Relaxed structures from a DFT study of the etch step (*C)3Si• + CH3Cl(g) → (*C)3SiCl + CH3(g) (the dangling bond taking Cl from CH3Cl) on 4H-SiC(0001), with one H on each top Si atom

They can include metastable forms, forms that only their symmetry keeps from distorting, and reference structures, such as a clean host or a free molecule. Many lattices were held, and may come from another functional. Learned potentials proposed many of the starting structures, and made any amorphous part.

A slab (49 C, 1 Cl, 26 H and 48 Si atoms, net moment 1 μB), relaxed in r2SCAN+rVV10 with the first 36 atoms held:
124
Lattice="10.6518 0 0 -5.3259 9.2248 0 0 0 27.5" pbc="T T F"
H 0 0 6
H 5.326 0 6
H 2.663 1.537 6
H 7.989 1.537 6
H 0 3.075 6
H 5.326 3.075 6
H -2.663 4.612 6
H 2.663 4.612 6
H 0 6.15 6
H 5.326 6.15 6
H -2.663 7.687 6
H 2.663 7.687 6
C 0 0 7.098
C 5.326 0 7.098
C 2.663 1.537 7.098
C 7.989 1.537 7.098
C 0 3.075 7.098
C 5.326 3.075 7.098
C -2.663 4.612 7.098
C 2.663 4.612 7.098
C 0 6.15 7.098
C 5.326 6.15 7.098
C -2.663 7.687 7.098
C 2.663 7.687 7.098
Si 3.551 0 7.729
Si 8.877 0 7.729
Si 0.888 1.537 7.729
Si 6.214 1.537 7.729
Si -1.775 3.075 7.729
Si 3.551 3.075 7.729
Si 0.888 4.612 7.729
Si 6.213 4.612 7.729
Si -1.775 6.15 7.729
Si 3.551 6.15 7.729
Si -4.438 7.687 7.729
Si 0.888 7.687 7.729
C 3.551 0 9.616
C 8.877 0 9.615
C 0.888 1.538 9.616
C 6.214 1.538 9.616
C -1.775 3.075 9.616
C 3.55 3.075 9.615
C 0.888 4.612 9.616
C 6.214 4.612 9.616
C -1.775 6.15 9.616
C 3.551 6.15 9.616
C -4.438 7.687 9.616
C 0.888 7.688 9.616
Si 0 0 10.245
Si 5.326 0 10.245
Si 2.663 1.538 10.244
Si 7.99 1.537 10.243
Si 0 3.075 10.244
Si 5.326 3.075 10.243
Si -2.663 4.613 10.243
Si 2.663 4.612 10.244
Si 5.326 6.15 10.244
Si 0 6.15 10.243
Si -2.662 7.687 10.243
Si 2.663 7.687 10.244
C 0 0 12.128
C 5.326 0.001 12.128
C 2.663 1.538 12.127
C 7.991 1.536 12.126
C 0 3.075 12.127
C 5.325 3.076 12.126
C -2.663 4.612 12.127
C 2.663 4.612 12.127
C 5.326 6.15 12.127
C 0 6.151 12.127
C -2.662 7.688 12.126
C 2.664 7.688 12.126
Si 1.776 0 12.761
Si 7.102 0 12.761
Si -0.887 1.538 12.762
Si 4.438 1.538 12.761
Si 1.776 3.075 12.762
Si 7.101 3.073 12.757
Si -0.887 4.613 12.761
Si 4.438 4.613 12.761
Si 1.776 6.15 12.76
Si -3.55 6.151 12.759
Si -0.887 7.688 12.761
Si 4.439 7.688 12.762
C 1.777 6.15 14.649
C 1.775 0.001 14.652
C 7.101 -0.001 14.654
C -0.888 1.539 14.656
C 4.437 1.538 14.654
C 1.776 3.076 14.653
C 7.096 3.066 14.65
C -0.882 4.614 14.658
C 4.439 4.613 14.655
C -3.553 6.156 14.655
C -0.888 7.688 14.653
C 4.438 7.688 14.654
Si 0 0 15.27
Si 5.326 0 15.269
Si 2.662 1.538 15.269
Si 7.989 1.536 15.274
Si 0.003 3.075 15.276
Si 5.324 3.075 15.273
Si 2.663 4.614 15.269
Si 7.985 4.609 15.256
Si 0.004 6.152 15.272
Si 5.325 6.151 15.275
Si -2.663 7.69 15.274
Si 2.663 7.686 15.27
H 0.002 0 16.76
H 5.324 0 16.761
H 2.662 1.538 16.76
H 7.986 1.536 16.764
H 0.01 3.075 16.766
H 5.325 3.073 16.764
H 2.66 4.616 16.76
H 0.027 6.162 16.76
H 5.325 6.155 16.764
H -2.667 7.703 16.763
H 2.66 7.684 16.761
Cl -2.096 5.242 18.767
H -0.971 7.25 19.311
H -0.027 5.802 19.77
C -1.014 6.259 19.76
H -1.424 6.311 20.766

A slab (49 C, 1 Cl, 26 H and 48 Si atoms, net moment 1 μB), relaxed in r2SCAN+rVV10 with the first 36 atoms held:
124
Lattice="10.6518 0 0 -5.3259 9.2248 0 0 0 27.5" pbc="T T F"
H 0 0 6
H 5.326 0 6
H 2.663 1.537 6
H 7.989 1.537 6
H 0 3.075 6
H 5.326 3.075 6
H -2.663 4.612 6
H 2.663 4.612 6
H 0 6.15 6
H 5.326 6.15 6
H -2.663 7.687 6
H 2.663 7.687 6
C 0 0 7.098
C 5.326 0 7.098
C 2.663 1.537 7.098
C 7.989 1.537 7.098
C 0 3.075 7.098
C 5.326 3.075 7.098
C -2.663 4.612 7.098
C 2.663 4.612 7.098
C 0 6.15 7.098
C 5.326 6.15 7.098
C -2.663 7.687 7.098
C 2.663 7.687 7.098
Si 3.551 0 7.729
Si 8.877 0 7.729
Si 0.888 1.537 7.729
Si 6.214 1.537 7.729
Si -1.775 3.075 7.729
Si 3.551 3.075 7.729
Si 0.888 4.612 7.729
Si 6.213 4.612 7.729
Si -1.775 6.15 7.729
Si 3.551 6.15 7.729
Si -4.438 7.687 7.729
Si 0.888 7.687 7.729
C 3.551 0 9.615
C 8.877 -0.001 9.615
C 0.888 1.537 9.615
C 6.214 1.538 9.615
C -1.775 3.075 9.615
C 3.55 3.075 9.615
C 0.887 4.612 9.615
C 6.214 4.612 9.615
C -1.775 6.15 9.615
C 3.55 6.15 9.615
C -4.438 7.687 9.615
C 0.888 7.688 9.615
Si 0 0 10.244
Si 5.326 0 10.244
Si 2.663 1.537 10.243
Si 7.99 1.537 10.243
Si 0 3.074 10.243
Si 5.325 3.075 10.243
Si -2.663 4.612 10.243
Si 2.663 4.612 10.244
Si 5.325 6.149 10.243
Si 0 6.15 10.243
Si -2.662 7.687 10.243
Si 2.663 7.687 10.243
C 5.326 0.001 12.126
C 2.663 1.537 12.125
C 7.99 1.536 12.125
C -0.001 3.073 12.125
C 5.324 3.076 12.125
C -2.663 4.612 12.126
C 2.662 4.612 12.126
C 5.324 6.148 12.125
C -0.001 6.151 12.125
C -2.662 7.687 12.124
C 2.663 7.687 12.126
C -5.326 9.223 12.126
Si 1.776 -0.001 12.761
Si 7.101 0 12.761
Si -0.888 1.536 12.76
Si 4.438 1.538 12.761
Si 1.775 3.074 12.761
Si 7.1 3.073 12.757
Si -0.886 4.612 12.757
Si 4.437 4.612 12.761
Si 1.775 6.15 12.761
Si -3.552 6.151 12.757
Si -0.888 7.687 12.76
Si 4.438 7.686 12.761
C 1.775 0 14.651
C -0.888 1.537 14.652
C 4.437 1.537 14.651
C 1.775 3.074 14.651
C 7.096 3.066 14.651
C -0.879 4.612 14.652
C 4.438 4.612 14.652
C 1.775 6.15 14.651
C -3.555 6.157 14.652
C -0.888 7.686 14.652
C 4.437 7.687 14.652
C 1.775 9.223 14.652
Si 7.988 4.612 15.245
Si 5.325 0 15.268
Si 2.662 1.537 15.268
Si 7.989 1.534 15.273
Si 0.001 3.073 15.273
Si 5.323 3.074 15.273
Si 2.662 4.612 15.268
Si 5.323 6.15 15.274
Si 0.001 6.151 15.273
Si -2.662 7.689 15.273
Si 2.663 7.686 15.268
Si -5.326 9.224 15.268
H 2.662 1.537 16.758
H 7.987 1.532 16.762
H 0.004 3.073 16.763
H 5.321 3.07 16.762
H 2.661 4.612 16.759
H 0.004 6.152 16.763
H 5.322 6.153 16.763
H -2.663 7.694 16.762
H 2.662 7.686 16.759
H -5.326 9.224 16.759
H -0.001 9.223 16.759
Cl -2.629 4.678 18.655
C -2.562 4.76 20.444
H -1.862 5.544 20.724
H 8.426 3.796 20.819
H 7.094 4.989 20.814

A slab (49 C, 1 Cl, 26 H and 48 Si atoms, net moment 1 μB), relaxed in r2SCAN+rVV10 with the first 36 atoms held:
124
Lattice="10.6518 0 0 -5.3259 9.2248 0 0 0 27.5" pbc="T T F"
H 0 0 6
H 5.326 0 6
H 2.663 1.537 6
H 7.989 1.537 6
H 0 3.075 6
H 5.326 3.075 6
H -2.663 4.612 6
H 2.663 4.612 6
H 0 6.15 6
H 5.326 6.15 6
H -2.663 7.687 6
H 2.663 7.687 6
C 0 0 7.098
C 5.326 0 7.098
C 2.663 1.537 7.098
C 7.989 1.537 7.098
C 0 3.075 7.098
C 5.326 3.075 7.098
C -2.663 4.612 7.098
C 2.663 4.612 7.098
C 0 6.15 7.098
C 5.326 6.15 7.098
C -2.663 7.687 7.098
C 2.663 7.687 7.098
Si 3.551 0 7.729
Si 8.877 0 7.729
Si 0.888 1.537 7.729
Si 6.214 1.537 7.729
Si -1.775 3.075 7.729
Si 3.551 3.075 7.729
Si 0.888 4.612 7.729
Si 6.213 4.612 7.729
Si -1.775 6.15 7.729
Si 3.551 6.15 7.729
Si -4.438 7.687 7.729
Si 0.888 7.687 7.729
C 3.55 0 9.614
C 8.876 0 9.614
C 0.888 1.538 9.614
C 6.214 1.537 9.615
C -1.775 3.075 9.615
C 3.551 3.075 9.614
C 0.888 4.612 9.615
C 6.214 4.612 9.615
C -1.775 6.149 9.615
C 3.551 6.15 9.614
C -4.438 7.687 9.615
C 0.888 7.687 9.614
Si 0 0.001 10.243
Si 5.326 -0.001 10.243
Si 2.663 1.537 10.242
Si 7.989 1.538 10.244
Si 0 3.075 10.244
Si 5.326 3.075 10.244
Si -2.663 4.612 10.246
Si 2.664 4.612 10.243
Si 0 6.15 10.244
Si 5.326 6.15 10.244
Si -2.663 7.687 10.244
Si 2.663 7.687 10.242
C 0 0.001 12.123
C 2.663 1.537 12.122
C 7.989 1.538 12.126
C 0 3.075 12.126
C 5.327 3.075 12.126
C -2.663 4.612 12.131
C 2.664 4.612 12.123
C 0 6.15 12.126
C 5.327 6.149 12.126
C -2.663 7.687 12.126
C 2.663 7.687 12.122
C 0 9.224 12.123
Si 1.775 0.001 12.758
Si 7.101 -0.001 12.758
Si -0.888 1.537 12.761
Si 4.438 1.537 12.758
Si 1.777 3.075 12.758
Si 7.1 3.073 12.763
Si -0.885 4.612 12.763
Si 4.439 4.612 12.762
Si 1.776 6.15 12.758
Si -3.552 6.152 12.763
Si -0.887 7.687 12.761
Si 4.438 7.688 12.758
C 1.775 0.001 14.646
C 4.438 1.536 14.647
C 1.777 3.075 14.646
C 1.777 6.15 14.647
C 4.438 7.688 14.646
C 1.775 9.223 14.647
C -0.887 1.537 14.652
C 7.102 3.075 14.661
C -0.887 4.612 14.661
C 4.439 4.612 14.653
C -3.55 6.15 14.661
C -0.887 7.687 14.652
Si -2.663 4.612 15.245
Si 0.001 -0.001 15.268
Si 5.327 0 15.268
Si 2.663 1.537 15.265
Si 7.99 1.53 15.275
Si 0.007 3.07 15.275
Si 5.319 3.072 15.276
Si 2.663 4.612 15.268
Si 0.006 6.155 15.276
Si 5.319 6.152 15.275
Si -2.661 7.695 15.275
Si 2.664 7.687 15.265
H 5.329 0.003 16.758
H 2.663 1.537 16.755
H 7.989 1.504 16.763
H 0.03 3.057 16.762
H 5.298 3.058 16.763
H 2.658 4.612 16.758
H 0.029 6.167 16.763
H 5.297 6.167 16.763
H -2.663 7.721 16.762
H 2.664 7.687 16.755
H -5.323 9.22 16.758
Cl 7.988 4.611 17.316
H 8.24 3.521 20.834
C 7.906 4.548 20.821
H 6.85 4.772 20.824
H -2.023 5.351 20.813

A slab (49 C, 1 Cl, 26 H and 48 Si atoms, net moment 1 μB), relaxed in r2SCAN+rVV10 with the first 36 atoms held:
124
Lattice="10.6518 0 0 -5.3259 9.2248 0 0 0 27.5" pbc="T T F"
H 0 0 6
H 5.326 0 6
H 2.663 1.537 6
H 7.989 1.537 6
H 0 3.075 6
H 5.326 3.075 6
H -2.663 4.612 6
H 2.663 4.612 6
H 0 6.15 6
H 5.326 6.15 6
H -2.663 7.687 6
H 2.663 7.687 6
C 0 0 7.098
C 5.326 0 7.098
C 2.663 1.537 7.098
C 7.989 1.537 7.098
C 0 3.075 7.098
C 5.326 3.075 7.098
C -2.663 4.612 7.098
C 2.663 4.612 7.098
C 0 6.15 7.098
C 5.326 6.15 7.098
C -2.663 7.687 7.098
C 2.663 7.687 7.098
Si 3.551 0 7.729
Si 8.877 0 7.729
Si 0.888 1.537 7.729
Si 6.214 1.537 7.729
Si -1.775 3.075 7.729
Si 3.551 3.075 7.729
Si 0.888 4.612 7.729
Si 6.213 4.612 7.729
Si -1.775 6.15 7.729
Si 3.551 6.15 7.729
Si -4.438 7.687 7.729
Si 0.888 7.687 7.729
C 3.551 0 9.615
C 8.876 0.001 9.615
C 0.888 1.538 9.615
C 6.214 1.537 9.615
C -1.775 3.075 9.616
C 3.551 3.075 9.615
C 0.888 4.612 9.615
C 6.214 4.612 9.616
C -1.775 6.149 9.616
C 3.551 6.15 9.615
C -4.438 7.688 9.615
C 0.888 7.687 9.615
Si 0 0.001 10.243
Si 5.326 -0.001 10.243
Si 2.663 1.537 10.242
Si 7.989 1.538 10.244
Si 0 3.075 10.244
Si 5.327 3.075 10.244
Si -2.663 4.612 10.245
Si 2.664 4.612 10.243
Si 0 6.149 10.244
Si 5.326 6.15 10.244
Si -2.663 7.687 10.244
Si 2.663 7.687 10.242
C -0.001 0.001 12.124
C 2.663 1.537 12.123
C 7.989 1.538 12.127
C 0 3.075 12.126
C 5.327 3.075 12.127
C -2.663 4.612 12.131
C 2.665 4.612 12.123
C 0 6.149 12.126
C 5.327 6.15 12.127
C -2.663 7.687 12.127
C 2.663 7.687 12.122
C 0 9.224 12.124
Si 1.775 0.001 12.758
Si -0.888 1.538 12.762
Si 4.438 1.536 12.758
Si 1.777 3.075 12.758
Si 7.101 3.073 12.763
Si -0.885 4.612 12.762
Si 4.439 4.612 12.762
Si 1.777 6.15 12.757
Si -3.551 6.151 12.763
Si -0.888 7.687 12.761
Si 4.438 7.689 12.758
Si 1.775 9.224 12.758
C 1.774 0.001 14.647
C 4.438 1.536 14.647
C 1.777 3.075 14.645
C 1.777 6.149 14.645
C 4.438 7.689 14.647
C 1.774 9.223 14.646
C -0.888 1.538 14.654
C 7.102 3.075 14.662
C -0.887 4.612 14.66
C 4.439 4.612 14.653
C -3.55 6.149 14.662
C -0.888 7.687 14.651
Si -2.662 4.612 15.247
Si 5.326 0 15.267
Si 2.663 1.538 15.266
Si 7.99 1.529 15.276
Si 0.007 3.07 15.275
Si 5.319 3.072 15.276
Si 2.662 4.612 15.267
Si 0.006 6.154 15.274
Si 5.319 6.153 15.276
Si -2.661 7.695 15.274
Si 2.663 7.686 15.265
Si -5.325 9.224 15.269
H 5.329 0 16.757
H 2.661 1.54 16.755
H 7.984 1.502 16.762
H 0.035 3.064 16.762
H 5.298 3.054 16.762
H 2.656 4.613 16.757
H 0.033 6.163 16.759
H 5.298 6.171 16.762
H -2.664 7.723 16.761
H 2.661 7.686 16.755
H -5.323 9.22 16.758
Cl -2.652 4.615 17.318
H 0.895 5.238 19.188
H -0.27 6.682 19.42
C 0.039 5.679 19.678
H -0.524 5.107 20.4

A slab (49 C, 1 Cl, 26 H and 48 Si atoms, net moment 1 μB), relaxed in r2SCAN+rVV10 with the first 36 atoms held:
124
Lattice="10.6518 0 0 -5.3259 9.2248 0 0 0 27.5" pbc="T T F"
H 0 0 6
H 5.326 0 6
H 2.663 1.537 6
H 7.989 1.537 6
H 0 3.075 6
H 5.326 3.075 6
H -2.663 4.612 6
H 2.663 4.612 6
H 0 6.15 6
H 5.326 6.15 6
H -2.663 7.687 6
H 2.663 7.687 6
C 0 0 7.098
C 5.326 0 7.098
C 2.663 1.537 7.098
C 7.989 1.537 7.098
C 0 3.075 7.098
C 5.326 3.075 7.098
C -2.663 4.612 7.098
C 2.663 4.612 7.098
C 0 6.15 7.098
C 5.326 6.15 7.098
C -2.663 7.687 7.098
C 2.663 7.687 7.098
Si 3.551 0 7.729
Si 8.877 0 7.729
Si 0.888 1.537 7.729
Si 6.214 1.537 7.729
Si -1.775 3.075 7.729
Si 3.551 3.075 7.729
Si 0.888 4.612 7.729
Si 6.213 4.612 7.729
Si -1.775 6.15 7.729
Si 3.551 6.15 7.729
Si -4.438 7.687 7.729
Si 0.888 7.687 7.729
C 3.551 0.001 9.614
C 8.877 -0.001 9.615
C 0.889 1.537 9.615
C 6.214 1.538 9.617
C -1.775 3.076 9.615
C 3.551 3.075 9.615
C 0.888 4.613 9.617
C 6.215 4.612 9.615
C -1.775 6.149 9.615
C 3.551 6.15 9.614
C -4.437 7.688 9.616
C 0.889 7.687 9.616
Si 0 0 10.245
Si 5.326 0 10.245
Si 2.664 1.537 10.243
Si 7.991 1.538 10.244
Si 0 3.074 10.244
Si 5.326 3.076 10.244
Si -2.662 4.612 10.244
Si 2.664 4.613 10.245
Si 5.326 6.149 10.243
Si -0.001 6.151 10.244
Si -2.661 7.688 10.243
Si 2.663 7.687 10.243
C 5.327 0.001 12.128
C 2.664 1.537 12.126
C 7.992 1.538 12.126
C 0 3.074 12.127
C 5.326 3.076 12.127
C -2.662 4.612 12.128
C 2.663 4.613 12.127
C 5.325 6.148 12.125
C -0.001 6.15 12.128
C -2.66 7.687 12.125
C 2.663 7.687 12.127
C -5.324 9.224 12.128
Si 7.102 0.001 12.761
Si -0.886 1.537 12.762
Si 4.439 1.539 12.762
Si 1.776 3.075 12.76
Si 7.102 3.074 12.76
Si -0.886 4.612 12.763
Si 4.439 4.612 12.761
Si 1.775 6.15 12.762
Si -3.551 6.151 12.757
Si -0.887 7.687 12.762
Si 4.439 7.687 12.761
Si -3.549 9.224 12.761
C 1.778 3.074 14.649
C -3.555 6.158 14.648
C 1.777 0.001 14.654
C -0.887 1.537 14.654
C 4.439 1.537 14.654
C 7.099 3.068 14.655
C -0.88 4.61 14.661
C 4.44 4.612 14.655
C 1.777 6.15 14.654
C -0.887 7.686 14.655
C 4.438 7.687 14.654
C 1.776 9.223 14.652
Si 0.001 -0.001 15.269
Si 5.327 0 15.27
Si 2.664 1.538 15.269
Si 7.991 1.533 15.275
Si 0.007 3.07 15.274
Si 5.325 3.074 15.275
Si 2.663 4.611 15.268
Si 7.985 4.615 15.259
Si 0.003 6.151 15.277
Si 5.326 6.151 15.272
Si -2.662 7.688 15.273
Si 2.663 7.687 15.27
H 0.001 0 16.761
H 5.328 0.001 16.76
H 2.662 1.542 16.761
H 7.991 1.521 16.764
H 0.033 3.055 16.761
H 5.324 3.073 16.765
H 2.66 4.608 16.759
H 0.008 6.155 16.766
H 5.33 6.152 16.762
H -2.666 7.684 16.763
H 2.663 7.687 16.762
Cl -2.02 3.989 18.764
H -0.938 2.039 19.56
H 0.049 3.509 19.809
C -0.949 3.081 19.872
H -1.345 3.176 20.881

A slab (49 C, 1 Cl, 26 H and 48 Si atoms, net moment 1 μB), relaxed in r2SCAN+rVV10 with the first 36 atoms held:
124
Lattice="10.6518 0 0 -5.3259 9.2248 0 0 0 27.5" pbc="T T F"
H 0 0 6
H 5.326 0 6
H 2.663 1.537 6
H 7.989 1.537 6
H 0 3.075 6
H 5.326 3.075 6
H -2.663 4.612 6
H 2.663 4.612 6
H 0 6.15 6
H 5.326 6.15 6
H -2.663 7.687 6
H 2.663 7.687 6
C 0 0 7.098
C 5.326 0 7.098
C 2.663 1.537 7.098
C 7.989 1.537 7.098
C 0 3.075 7.098
C 5.326 3.075 7.098
C -2.663 4.612 7.098
C 2.663 4.612 7.098
C 0 6.15 7.098
C 5.326 6.15 7.098
C -2.663 7.687 7.098
C 2.663 7.687 7.098
Si 3.551 0 7.729
Si 8.877 0 7.729
Si 0.888 1.537 7.729
Si 6.214 1.537 7.729
Si -1.775 3.075 7.729
Si 3.551 3.075 7.729
Si 0.888 4.612 7.729
Si 6.213 4.612 7.729
Si -1.775 6.15 7.729
Si 3.551 6.15 7.729
Si -4.438 7.687 7.729
Si 0.888 7.687 7.729
C 3.551 0 9.615
C 8.877 -0.001 9.615
C 0.888 1.537 9.615
C 6.214 1.538 9.615
C -1.775 3.075 9.615
C 3.55 3.075 9.615
C 0.887 4.612 9.615
C 6.214 4.612 9.615
C -1.775 6.15 9.615
C 3.55 6.15 9.615
C -4.438 7.687 9.615
C 0.888 7.688 9.615
Si 0 0 10.244
Si 5.326 0 10.244
Si 2.663 1.537 10.243
Si 7.99 1.537 10.243
Si 0 3.074 10.243
Si 5.325 3.076 10.243
Si -2.663 4.612 10.243
Si 2.663 4.612 10.244
Si 5.326 6.149 10.243
Si 0 6.151 10.243
Si -2.662 7.687 10.243
Si 2.663 7.687 10.243
C 0 -0.001 12.126
C 5.326 0.001 12.127
C 2.663 1.537 12.125
C 7.991 1.536 12.125
C 0 3.073 12.125
C 5.324 3.076 12.125
C -2.663 4.612 12.127
C 2.662 4.612 12.127
C 5.325 6.149 12.126
C 0 6.152 12.124
C -2.662 7.687 12.125
C 2.663 7.687 12.125
Si 1.776 0 12.76
Si 7.102 0 12.761
Si -0.887 1.537 12.761
Si 4.438 1.538 12.76
Si 1.775 3.074 12.761
Si 7.1 3.073 12.757
Si -0.886 4.612 12.757
Si 4.438 4.612 12.761
Si -3.551 6.151 12.759
Si 1.775 6.15 12.76
Si -0.888 7.688 12.761
Si 4.438 7.687 12.76
C 1.775 0 14.65
C -0.888 1.537 14.654
C 4.438 1.537 14.652
C 1.776 3.074 14.652
C 7.097 3.066 14.651
C -0.878 4.612 14.651
C 4.439 4.612 14.653
C 1.776 6.15 14.651
C -3.554 6.155 14.656
C -0.888 7.687 14.652
C 4.438 7.687 14.65
C 1.775 9.223 14.652
Si 5.326 0 15.269
Si 2.663 1.537 15.268
Si 7.989 1.534 15.274
Si 0.002 3.073 15.274
Si 5.324 3.074 15.273
Si -2.661 4.609 15.25
Si 2.663 4.612 15.269
Si 0.002 6.152 15.272
Si 5.323 6.151 15.274
Si -2.662 7.69 15.274
Si 2.663 7.687 15.268
Si -5.325 9.224 15.268
H 5.325 0 16.76
H 2.663 1.535 16.759
H 7.986 1.535 16.764
H 0.003 3.076 16.764
H 5.322 3.072 16.762
H 2.662 4.613 16.76
H 0.005 6.152 16.761
H 5.314 6.158 16.762
H -2.663 7.702 16.763
H 2.663 7.687 16.758
H -5.324 9.221 16.758
Cl -2.937 5.108 18.696
H 6.697 6.779 20.029
C 7.237 5.861 20.248
H 6.602 5.163 20.786
H -2.514 6.077 20.817

A slab (49 C, 1 Cl, 26 H and 48 Si atoms, net moment 1 μB), relaxed in r2SCAN+rVV10 with the first 36 atoms held:
124
Lattice="10.6518 0 0 -5.3259 9.2248 0 0 0 27.5" pbc="T T F"
H 0 0 6
H 5.326 0 6
H 2.663 1.537 6
H 7.989 1.537 6
H 0 3.075 6
H 5.326 3.075 6
H -2.663 4.612 6
H 2.663 4.612 6
H 0 6.15 6
H 5.326 6.15 6
H -2.663 7.687 6
H 2.663 7.687 6
C 0 0 7.098
C 5.326 0 7.098
C 2.663 1.537 7.098
C 7.989 1.537 7.098
C 0 3.075 7.098
C 5.326 3.075 7.098
C -2.663 4.612 7.098
C 2.663 4.612 7.098
C 0 6.15 7.098
C 5.326 6.15 7.098
C -2.663 7.687 7.098
C 2.663 7.687 7.098
Si 3.551 0 7.729
Si 8.877 0 7.729
Si 0.888 1.537 7.729
Si 6.214 1.537 7.729
Si -1.775 3.075 7.729
Si 3.551 3.075 7.729
Si 0.888 4.612 7.729
Si 6.213 4.612 7.729
Si -1.775 6.15 7.729
Si 3.551 6.15 7.729
Si -4.438 7.687 7.729
Si 0.888 7.687 7.729
C 3.551 0.001 9.615
C 8.877 0 9.614
C 0.888 1.537 9.615
C 6.214 1.538 9.616
C -1.775 3.075 9.615
C 3.55 3.075 9.615
C 0.887 4.613 9.616
C 6.214 4.613 9.615
C -1.775 6.15 9.615
C 3.551 6.15 9.615
C -4.438 7.687 9.616
C 0.888 7.688 9.615
Si 0 0 10.244
Si 5.326 0 10.245
Si 2.663 1.538 10.244
Si 7.99 1.538 10.243
Si -0.001 3.075 10.243
Si 5.326 3.076 10.243
Si -2.663 4.613 10.244
Si 2.663 4.612 10.245
Si 5.326 6.149 10.244
Si -0.001 6.151 10.243
Si -2.662 7.687 10.243
Si 2.664 7.688 10.243
C 0.001 0 12.127
C 5.327 0.002 12.128
C 2.664 1.539 12.126
C 7.991 1.538 12.125
C 0 3.074 12.126
C 5.325 3.077 12.125
C -2.663 4.613 12.127
C 2.663 4.612 12.127
C 5.326 6.149 12.126
C -0.001 6.152 12.126
C -2.661 7.688 12.126
C 2.664 7.688 12.126
Si 1.776 0 12.76
Si 7.103 0.002 12.761
Si -0.887 1.538 12.762
Si 4.439 1.539 12.761
Si 1.775 3.075 12.762
Si 7.101 3.074 12.757
Si -0.886 4.613 12.76
Si 4.439 4.613 12.761
Si -3.55 6.151 12.76
Si 1.775 6.151 12.759
Si -0.887 7.688 12.761
Si 4.439 7.687 12.762
C 1.776 0.003 14.65
C 7.097 3.068 14.65
C 1.778 6.152 14.649
C 7.102 0 14.654
C -0.887 1.539 14.654
C 4.438 1.538 14.654
C 1.776 3.076 14.654
C -0.88 4.614 14.656
C 4.439 4.613 14.654
C -3.553 6.157 14.656
C -0.888 7.688 14.654
C 4.438 7.688 14.655
Si 0.001 0.001 15.27
Si 5.326 0.001 15.267
Si 2.663 1.538 15.269
Si 7.99 1.538 15.273
Si 0.002 3.075 15.277
Si 5.326 3.076 15.273
Si 2.663 4.614 15.268
Si 7.988 4.612 15.259
Si 0.005 6.152 15.271
Si 5.325 6.151 15.277
Si -2.663 7.693 15.272
Si 2.664 7.687 15.269
H 0.005 0 16.76
H 5.325 -0.001 16.759
H 2.664 1.535 16.76
H 7.988 1.539 16.763
H 0.004 3.072 16.767
H 5.328 3.076 16.763
H 2.661 4.617 16.759
H 0.027 6.154 16.757
H 5.323 6.151 16.767
H -2.671 7.709 16.76
H 2.659 7.685 16.76
H -1.186 7.831 18.721
Cl -2.008 5.625 18.936
H 0.077 6.69 19.266
C -0.96 6.998 19.385
H -1.167 7.264 20.419
